Calculated properties

According to r²SCAN, Zr2MoReN4 (#31) has a ΔHf of -1.09 eV atom⁻¹. According to rev-vdW-DF2, Rb5K4Pt2C4I5 (#12) has a ΔHf of -0.79 eV atom⁻¹. According to r2SCAN+D4, HfZrPt2GeSi (P21/m) has a ΔHf of -1.12 eV atom⁻¹. At the r²SCAN level, K3Fe2GaO6 (#4) shows a ΔHf of -1.87 eV atom⁻¹. When Ni2O3 (phase not stated) is measured, the formation enthalpy is -489.5 kJ/mol. According to r2SCAN+U, Ni2O3 (C2/m) has a ΔHf of -0.94 eV atom⁻¹. According to r²SCAN, Sr3PtN2S2 (#2) has a ΔHf of -1.34 eV atom⁻¹. According to r2SCAN+U+rVV10, CrC3O6 (#2) has a ΔHf of -1.51 eV atom⁻¹. In experiments on MgTe (phase not stated), the formation enthalpy is -50 kcal/mol, or -1.08 eV/atom (298 K). According to r2SCAN+rVV10, magnesium telluride (#164) has a ΔHf of -0.60 eV atom⁻¹. According to r²SCAN, Mn3B (I-4) has a ΔHf of -0.15 eV atom⁻¹. At the r²SCAN level, MnCoGa2 (I4/mmm) shows a ΔHf of -0.16 eV atom⁻¹. At the r²SCAN level, SrYMgZr2N5 (#160) shows a ΔHf of -1.61 eV atom⁻¹. According to r²SCAN, TaSiN3 (#12) has a ΔHf of -1.13 eV atom⁻¹. At the r2SCAN+rVV10 level, CoGeS4 (P1) shows a ΔHf of -0.41 eV atom⁻¹. According to r²SCAN, W4Si (I4/m) has a ΔHf of 0.03 eV atom⁻¹. At the r²SCAN level, Zr3Mo2Co2Si2 (#129) shows a ΔHf of -0.47 eV atom⁻¹. At the r2SCAN+U+rVV10 level, AgMnSbO4F2 (#14) shows a ΔHf of -1.72 eV atom⁻¹. At the r2SCAN+rVV10 level, Cu5SeS4 (#2) shows a ΔHf of -0.27 eV atom⁻¹. According to r²SCAN, CrTa3N6 (#2) has a ΔHf of -1.15 eV atom⁻¹. At the r²SCAN level, CuAl2PN4 (#121) shows a ΔHf of -1.00 eV atom⁻¹. According to r²SCAN, Fe2Be15B2 (#166) has a ΔHf of -0.07 eV atom⁻¹. According to r²SCAN, Zr8MnRu3O2 (#166) has a ΔHf of -1.13 eV atom⁻¹. At the r2SCAN+U level, Cu12Si12O37 (#1) shows a ΔHf of -2.09 eV atom⁻¹. According to r²SCAN, BaHfAl (#63) has a ΔHf of -0.28 eV atom⁻¹. According to r²SCAN, BaNi2Al (#191) has a ΔHf of 0.00 eV atom⁻¹. According to r2SCAN+rVV10, Bi2VTe5 (#2) has a ΔHf of -0.32 eV atom⁻¹. According to r2SCAN+rVV10, aluminum thiophosphate (#23) has a ΔHf of -0.68 eV atom⁻¹. According to r²SCAN, SrNbWTe5 (#6) has a ΔHf of -0.68 eV atom⁻¹. At the r²SCAN level, Sc2TiN3 (#139) shows a ΔHf of -2.08 eV atom⁻¹. At the r2SCAN+rVV10 level, CaCd7Al4As4S8 (#160) shows a ΔHf of -0.84 eV atom⁻¹. As measured, Sn (grey, Fd-3m) has a formation enthalpy of -2.1 kJ/mol (298 K). At the r²SCAN level, hexagonal diamond Sn (P63/mmc) shows a ΔHf of 0.02 eV atom⁻¹. According to r²SCAN, CuGa (P-3m1) has a ΔHf of -0.06 eV atom⁻¹. At the r²SCAN level, Ba2InF7 (#33) shows a ΔHf of -3.68 eV atom⁻¹.